Calculated properties

r2SCAN predicts that the orthorhombic Nb₂TiVO₈ (010) surface (space group Cmmm) (10.0 Å thin film) has an electronic density of states near the Fermi level (within about 0.2 eV) of 0.122 states/eV per atom, a spin polarization ratio near the Fermi energy of 98.29 % and a largest atomic spin magnetic moment of 1.827 μB.

LDA gives the cubic Ti₃Zn₂N (001) surface (space group P4₁32) (5.1 Å thin film) an electronic density of states near the Fermi level (within about 0.2 eV) of 1.133 states/eV per atom.